Calculated properties

Within harmonic transition-state theory on RPBE//rev-vdW-DF2, the decomposition of adsorbed Rh(CH<sub>2</sub>CHCH<sub>2</sub>)<sub>3</sub> to adsorbed Rh(CH<sub>2</sub>CHCH<sub>2</sub>)<sub>2</sub> and CH<sub>2</sub>CHCH<sub>2</sub> over the rhodium (211) surface with 2.2 preadsorbed CH<sub>2</sub>CHCH<sub>2</sub> per square nanometer (in-plane cell area 1.78 nm²) (remark: no saddle, as the path falls straight to the products; may be too fast, as any rise to the separated fragments isn't counted) is found to have a log10 of the reaction probability per collision from the gas (300 °C, if the layer doesn't block it) of -22.8.